{"formula": "cubic CoSi2 (cobalt disilicide)", "sg": "#225", "case": "tungsten hopping between interstitial positions", "xc": "optB86b-vdW on r2SCAN geometries", "remark": "not checked against measurements", "migration barrier (in all three dimensions) [eV]": 2.99, "solution energy at the highest saddle (against bulk W) [eV]": 3.84}
{"formula": "gas-phase DEA pathway from Y(OH)2 to the fragment anion OH⁻ and its neutral counterpart Y(OH)", "xc": "B2GP-PLYP-D3(BJ)//ωB97X-D3(BJ)", "remark": "not checked against measurements", "thermochemical threshold energy at 0 K [eV]": 3.21}
{"formula": "a free-standing (001) film of 8 cation layers cut from tetragonal (P42/nmc) ZrO2", "case": "indexed on a 3.6 × 3.6 × 5.2 Å cell, with 2 H2O taken up on each face per 26 Å² cell", "xc": "r2SCAN+rVV10", "remark": "not checked against measurements; it may have no barrier to the lower form; sensitive to the arrangement of H; only metastable; the k-mesh can miss a band edge", "electron affinity (from the bulk band edge, mean of both faces) [eV]": 2.28}
{"formula": "amorphous HfO2 film surface with an areal OH density of 6.7/nm²", "case": "reaction O-H* + HfCpCl3 → O-Hf(C5H5)Cl2* + HCl (HfCpCl3 = trichloro(cyclopentadienyl)hafnium) at a full inhibitor layer of bis(dimethylamino)dimethylsilane (bound by SiMe2(NMe2)2 + H* → SiC4H12N* + C2H7N; 1.7 per nm²), less one molecule per cell,, 10 Pa gas pressure, 1.19 nm² cell", "xc": "transition-state theory on HSE06-D3(BJ)//r2SCAN+rVV10", "remark": "not checked against measurements; from a constrained structure, not a true saddle; one patch of a glass that a learned potential made; with estimated vibrations", "log10 of the rate constant of the reaction from the adsorbed state in s⁻¹ (250 °C)": 7.9}
{"formula": "low-density amorphous InGaZnO4 (5.24 g/cm³)", "case": "O atom (bonded to 1 In and 2 Ga at 1.85 to 2.17 Å), pristine structure from quench run 5", "xc": "r2SCAN with semicore states", "remark": "such values missed their lab check; a learned potential made the glass", "quadrupole coupling C_Q of ¹⁷O [MHz]": 4.07}
{"formula": "gas-phase DEA channel SnF4(thf) + e⁻ → F⁻ + SnF3(thf)", "case": "thf: tetrahydrofuran", "xc": "PBE0-D3(BJ)//ωB97X-D3(BJ)", "remark": "not checked against measurements", "thermochemical threshold energy at 0 K [eV]": 1.41}
{"formula": "initially bare cubic TaN(100), after replacing 1.3 N per nm² by O", "case": "0.77 nm² supercell", "xc": "r2SCAN+rVV10", "remark": "a rebuilt layer, which a real surface needn't reach; r2SCAN+rVV10's magnetism here may be an artefact; the starting surface has a lower form", "work function [eV]": 3.94, "change in work function from the unmodified surface [eV]": 0.82}
{"formula": "aqueous Si–N cleavage of the Si(NH2)2F-NHSiH3 cluster model of SiN_x with water as the reactant and H2SO4 as the promoter", "case": "associative mechanism, 3 additional explicit waters, preformed etchant complex at 1 mol/L", "xc": "r2SCAN-D4/SMD//B3LYP-D4", "remark": "this method missed its lab check", "Gibbs energy of the seventh intermediate relative to the separated reactants (adduct, 25 °C) [kJ/mol]": -96.7, "Gibbs energy of the eighth intermediate relative to the separated reactants (adduct, 25 °C) [kJ/mol]": -104.8, "Gibbs energy of the ninth transition state relative to the separated reactants (Si-N breaks, 25 °C) [kJ/mol]": -89.5, "Gibbs energy of the product complex relative to the separated reactants (25 °C) [kJ/mol]": -130.6}